DFT results

formula  symmetry  theory  lowest zone-centre optic mode frequency (negative when imaginary) [cm⁻¹]
Cd2STe  R-3m  PET-OMAD-S (machine-learned potential)  31.30